* single Hf adatom at a square-microfacet (A-type) step on the Re(0001) surface: transition-state theory on PBEsol with r2SCAN+rVV10's prefactor (remark: the same calculation in r2SCAN+rVV10 missed its lab check on barriers) rate per path of descending the step by a hop (25 °C) 0.00071 s⁻¹, rate per path of descending the step by a hop (100 °C) 0.88 s⁻¹, rate per path of descending the step by a hop (250 °C) 3000 s⁻¹, rate per path of descending the step by a hop (400 °C) 270000 s⁻¹
* single Co adatom at a close-packed step of fcc Co(100): transition-state theory on RPBE (remark: the same calculation in r2SCAN+rVV10 missed its lab check on barriers) rate per path of descending the step by a hop (25 °C) 4.8e-06 s⁻¹, rate per path of descending the step by a hop (100 °C) 0.019 s⁻¹, rate per path of descending the step by a hop (250 °C) 250 s⁻¹, rate per path of descending the step by a hop (400 °C) 47000 s⁻¹